Computed values

Mg$_{3}$Zr$_{4}$ (P6$_{3}$/m), Sn$_\text{Mg}$, sublattice concentration 1/12
functional: HSE
mean density of states in a window of roughly ±0.4 eV centred on E$_{F}$: 0.571 states/eV per atom

MgTiCu$_{4}$ (P4/mmm), neutral Vac$_\text{Ti}$, 24 atoms per supercell
functional: r²SCAN
mean density of states in a window of roughly ±0.4 eV centred on E$_{F}$: 0.471 states/eV per atom
spin polarization near the Fermi level: 10.80 %
maximum local spin moment: 0.695 μ_B

ordered Sn$_{0.4}$Si$_{0.1}$Ge$_{0.5}$ (Cm), neutral Si$_\text{Ge}$ (site 5 of 5), 30 atoms per supercell
functional: r²SCAN
mean density of states in a window of roughly ±0.4 eV centred on E$_{F}$: 0.062 states/eV per atom

Nb$_{3}$Te$_{2}$Se$_{4}$ (P1)
functional: vdW-DF3-opt2
mean density of states in a window of roughly ±0.4 eV centred on E$_{F}$: 0.773 states/eV per atom

Pb$_{2}$TiNbO$_{6}$ (Fm$\bar{3}$m), In$_\text{Pb}$, sublattice concentration 1/8
functional: HISS
remark: doubtful
mean density of states in a window of roughly ±0.4 eV centred on E$_{F}$: 0.179 states/eV per atom

Zr$_{6}$PdSn$_{2}$ (P31m), neutral Vac$_\text{Sn}$, 27 atoms per supercell
functional: GGA-PBEsol
mean density of states in a window of roughly ±0.4 eV centred on E$_{F}$: 1.069 states/eV per atom

Rh$_{6}$Zn$_{5}$B (Immm)
functional: GGA-PBEsol
mean density of states in a window of roughly ±0.4 eV centred on E$_{F}$: 0.710 states/eV per atom
G$_{H}$: 71.77 GPa
Young's modulus (Voigt–Reuss–Hill average): 193.4 GPa
Poisson's ratio from the Hill-averaged bulk and shear moduli: 0.347
longitudinal wave speed c$_{L}$ in a polycrystal: 5.401 km/s
v$_{t}$ (polycrystal): 2.612 km/s

In$_{5}$Se$_{6}$ (C2/m)
functional: r²SCAN
mean density of states in a window of roughly ±0.4 eV centred on E$_{F}$: 0.223 states/eV per atom